First-principles data

trigonal AlGa3N2As2 in #156 was studied in SCAN, where its density of states within about 0.4 eV of the Fermi level equals 0.096 states/eV per atom.
Ga_In (site 5 of 6) in monoclinic Al2In6P5Sb3 in #6 (1 of 12 replaced) was studied in HSE06, where its theoretical gap between filled and empty levels equals 0.197 eV.